| Compound | Symmetry | Functional | Result |
|---|---|---|---|
| NiGe | P6₃/mmc | DFT (r2SCAN) | centroid of the Ni-projected phonon DOS 195 1/cm; centroid of the Ge-projected phonon DOS 162 1/cm |
| In₃YSe₄ | R3̄m | r2SCAN+rVV10 | first moment of the normalized phonon density of states 103 1/cm; Debye temperature from the first moment of the phonon density of states 198 K; width of the largest phonon bandgap 0 1/cm; E_ZPE 19.2 meV atom⁻¹; constant-volume specific heat capacity at 298 K 0.260 kJ/(kg K) |